Computed values

According to r²SCAN on HSE06 geometries, substitutional chromium on the tin site (Cr(Sn)) in rutile SnO2 (charge -1, spin 3/2, about D2h symmetry, nucleus: Sn with 6 O at 2.04 to 2.09 Å, 3.15 Å from the atom with the most spin, mean of 2 alike) (remark: the isotropic part lacks core polarization) has an a_iso(¹¹⁹Sn) of -156 MHz and an axial component b of the tin-119 hyperfine tensor (A∥ = A_iso + 2b) of -1.95 MHz.